DFT results

Compound, Case, Functional, Remark, Result
interstitial H near the interface of amorphous SiO2 on monolayer MoS2, "0.4 Å into the monolayer MoS2 from interface 2, bonded to 1 O at charge +1, bonded to 1 S at charge -1", TASK, one site in one model; one charge is only metastable; the same calculation in HSE06 missed its lab check, trap level Et(+1/0) measured from EV of the MoS2 monolayer 1.85 eV; trap level Et(+1/-1) measured from EV of the MoS2 monolayer 1.80 eV
V_O–H complex near the a-HfO2/1L-MoS2 interface, "d_int = 1.1 Å (in a-HfO2, from interface #1)", TASK, one site in one model; a metastable level in HSE06; the passivant doesn't stay bonded at the defect; includes a wider rearrangement of the stack; a broken-symmetry spin state; its depth differs with its charge; the same calculation in HSE06 missed its lab check, trap level Et(0/-1) measured from EV of the MoS2 monolayer 1.61 eV
extra hydrogen atom in an interstitial position near the boundary between Al2O3 (amorphous) and MoS2 (monolayer), "d = 2.4 Å from interface 1 into a-Al2O3, bonding: 1 O (q = +1), 1 H (q = -1)", HSE06+D3(BJ), one site in one model; one charge is only metastable; the defect moves or rebonds away from this site; its depth differs with its charge; this method missed its lab check, "trap level Et(+1/-1) measured from EV of the MoS2 monolayer 2.81 eV; depth of the (+1/-1) trap level below the conduction band edge of monolayer MoS2 -0.69 eV; thermodynamic transition level ε(+1/-1) relative to the valence band maximum of amorphous Al2O3 3.45 eV; trap depth below the conduction band of amorphous Al2O3, +1/-1 transition 1.98 eV"